CsTl$_2$MoCl$_8$ (P2/m) by r2SCAN+U+rVV10 -> electron effective mass 1.80 electron masses
BaSnV$_2$O$_8$ (P$\bar{3}$) by r2SCAN meta-GGA -> electron mass (in the ab plane) 3.0 m_e, electron mass (along c) 7.9 m_e